DFT results

## amorphous InGaZnO4, O atom (bonded to 1 Ga and 2 Zn; 2.68 Å from the defect) at an O vacancy holding two H (charge 0; as two H on metals; the missing O was bonded to 1 Ga and 2 Zn; nearest metals Zn at 1.5 Å, Zn at 2.7 Å, Zn at 2.8 Å, Zn at 3.5 Å and Ga at 3.5 Å)
HSE06 on r2SCAN geometries results
remark: such values missed their lab check; a learned potential made the glass; the structure isn't a minimum in HSE06; includes a lasting rearrangement of the glass
C_Q (e²qQ/h) of ¹⁷O: -4.26 MHz